{"formula": "Ir1 Ta3", "sg": "Pm-3n, no. 223", "xc": "BEEF-vdW", "cell volume per atom [Å3/atom]": 17.3}
{"formula": "Ag1 Cu2 Ru1", "sg": "Pmm2, no. 25", "xc": "mBEEF", "cell volume per atom [Å3/atom]": 13.5}
{"formula": "Au1 Mg1 Zn1", "sg": "Imma, no. 74", "xc": "DFT-r2SCAN", "cell volume per atom [Å3/atom]": 17.2}
{"formula": "Cs2Ti2O5", "sg": "C2/m", "xc": "DFT-PBEsol", "cell volume per atom [Å3/atom]": 17.6}
{"formula": "F8 Mg1 Nb2 O2", "sg": "C2/m, no. 12", "xc": "SevenNet-l3i5+D3(BJ) (machine-learned potential)", "cell volume per atom [Å3/atom]": 16.1}
{"formula": "Al1 Ru1 Zr1", "sg": "P-62m, no. 189", "xc": "PET-OMat-S (machine-learned potential)", "cell volume per atom [Å3/atom]": 17.2}
{"formula": "TiAl3-type Pd3In", "sg": "I4/mmm, no. 139", "xc": "vdW-DF2", "cell volume per atom [Å3/atom]": 18.2}
{"formula": "Mo5 W3", "sg": "P-4m2, no. 115", "xc": "DFT-r2SCAN", "cell volume per atom [Å3/atom]": 15.7}